First-principles data

We ran DFT-r2SCAN on Ti2BC [Pmma] and found that its bulk modulus B is 224 GPa. We ran DFT-r2SCAN on Ti4Al2Po [P4/nmm] and found that its net magnetic moment μ is 0.0 μB/atom. We ran DFT-r2SCAN on Al24SnGe4TcO48 [C2/m, #12] and found that its shear modulus of elasticity is 104 GPa and its E is 263 GPa. We ran DFT-r2SCAN on SnGeClF3 [P213] and found that its ε∞ (r2SCAN) is 3.68. We ran DFT-r2SCAN on RbAg2VSe3S [P1, #1] and found that its ε∞ (r2SCAN) is 4.98. We ran DFT-r2SCAN on the Pb2HfO6(101) surface [P42/mnm, #136] and found that its γ_surf is 1.1 J m-2. We ran r²SCAN+U on Y16Ni15ThO56 [R-3m, #166] and found that its net magnetic moment μ is 0.0 μB/atom. We ran DFT-PBEsol on Cs2KCu44Ag6 [P-3m1, #164] and found that its mean atomic volume is 16 Å³ per atom. We ran DFT-HSE06 on Cs2(SH)(SeH) [Pm, #6] and found that its calculated band gap is 4.0 eV. When Pb3HgRu4O14 [Pmna, #53] is calculated with DFT-r2SCAN, the ΔEf is -1.1 eV/atom. We ran DFT-r2SCAN on K3AlO3 [C2/m] and found that its shear modulus of elasticity is 17 GPa and its E is 47 GPa. When Ga5Al(BO3)6 [P-3, #147] is calculated with DFT-r2SCAN, the bulk modulus B is 217 GPa. When La4AlTe3 [I4/mmm, #139] is calculated with DFT-r2SCAN, the ΔEf is -1.5 eV/atom. When the Nb3Sb(100) surface [Pm-3n, #223] is calculated with DFT-r2SCAN (remark: on (100), with the saddle 0.45 eV below the gas), the energy barrier for dissociating gaseous H2O on the surface (r²SCAN) is 0.00 eV. When the Zr4W5Mo3(01-15) surface [R-3m, #166] is calculated with DFT-r2SCAN, the γ_surf is 3.1 J m-2. We ran DFT-r2SCAN on Ti2Hg2N [R-3m, #166] and found that its ΔEf is -0.9 eV/atom.